crystal & case & functional & remark & maximum harmonic wavenumber ν̃_max of the defect atoms, host held fixed [cm⁻¹] & net atomic charge of that O from Bader analysis [e] \\
\hline
O_i in low-density a-InGaZnO4 (ρ = 4.75 g/cm³) & charge -2, as an oxide ion, with O bonded to Ga at 1.93 Å, Zn at 1.99 Å, Zn at 2.14 Å, In at 2.26 Å & DFT (r2SCAN) & a learned potential made the glass & 522 & -1.30 \\